We ran r²SCAN on the (10-1) facet of In2Ga3O7 [C2/m] and found that its IP is 5.7 eV.
When the (102) facet of Zn2AuGaTe4 [I-42m] is calculated with r²SCAN, the IP is 5.2 eV.
We ran r²SCAN on the (100) surface of Tl2SiO3 [Cmc21] and found that its IP is 5.3 eV.
When the (001) facet of BSBr [P212121] is calculated with r2SCAN+rVV10, the IP is 6.7 eV.
When the (010) facet of Cu2ZnBSe3Cl [Pmn21] is calculated with r²SCAN, the IP is 5.1 eV.
We ran r2SCAN+rVV10 on the (001) facet of PtSnSe [Pbca] and found that its IP is 5.3 eV.
When the (010) facet of LaTmSc2O6 [Pmc21] is calculated with r²SCAN (remark: 4f levels left out), the IP is 5.5 eV.
When the (010) facet of Bi2MnTiO6 [Pc] is calculated with r2SCAN+U, the IP is 5.3 eV.
We ran r²SCAN on the (001) facet of Ge3As4 [I-42m] and found that its IP is 5.1 eV.
When the (100) facet of Cu2Ta4O11 [C2221] is calculated with r2SCAN+U, the IP is 6.5 eV.
When the (110) surface of AgI [F-43m] is calculated with r2SCAN+rVV10, the IP is 6.2 eV.
When the (100) facet of Na2Hf3O6(O2) [P21/m] is calculated with r²SCAN, the IP is 5.0 eV.
Experiment gives Mg3Sb2 (P-3m1) an ionisation energy of 3.8 eV (photoemission threshold). When the (010) surface of Mg3Sb2 [Fdd2] is calculated with r²SCAN, the IP is 5.6 eV.
We ran r2SCAN+rVV10 on the (010) facet of Bi4(O2)F10 [P-1] and found that its IP is 6.6 eV.
We ran r2SCAN+rVV10 on the (001) facet of PbSe [I41/amd] and found that its IP is 4.5 eV.
When the (20-21) surface of CaV2O6 [P-3] is calculated with r²SCAN, the IP is 7.6 eV.
We ran r2SCAN+rVV10 on the (11-20) surface of (SOF3)(BF4) [R3m] and found that its IP is 8.9 eV.
When the (100) facet of TiSe5 [P21/m] is calculated with r2SCAN+D4, the IP is 4.9 eV.
We ran r2SCAN+rVV10 on the (100) facet of Tl2PdAs2Se5 [C2/c] and found that its IP is 4.6 eV.
When the (0001) facet of Ba2Mg(BO3)2 [R-3m] is calculated with r²SCAN, the IP is 3.6 eV.
When the (10-1) surface of Pb3CrO6 [P-1] (no spin) is calculated with r²SCAN, the IP is 6.2 eV.
When the (130) facet of CaNiO3 [Cmcm] (no spin) is calculated with r²SCAN, the IP is 4.5 eV.
When the (100) facet of ZnSb2 [Pna21] is calculated with r²SCAN, the IP is 4.6 eV.
When the (001) facet of stannite-type Cu2HgSiTe4 is calculated with r2SCAN+rVV10, the IP is 4.8 eV.
We ran r2SCAN+rVV10 on the (001) facet of RuN3F2 [C2/m] and found that its IP is 5.9 eV.
When the (101) facet of LiZn2GaO4 [I-42m] is calculated with r²SCAN, the IP is 5.8 eV.
When the (100) surface of MnCl2 [Fd-3m] is calculated with r2SCAN+U+rVV10, the IP is 6.5 eV.
When the (001) surface of Cd6InSb4I3 [I-4m2] is calculated with r2SCAN+rVV10, the IP is 5.3 eV.
We ran r²SCAN on the (100) facet of Ti6Sn7O26 [C2/c] and found that its IP is 8.0 eV.
Experimentally, the (0001) surface of MoTe2 (P63/mmc) has an ionisation energy of 4.9 eV ((0001) face, photoemission). When the (0001) facet of α-MoTe2 is calculated with r2SCAN+rVV10, the IP is 5.1 eV.
We ran r²SCAN on the (10-1) facet of Na2HfO3 [C2/m] and found that its IP is 5.2 eV.
We ran r²SCAN on the (110) facet of Li4Cu2NbVS8 [P-4m2] and found that its IP is 4.5 eV.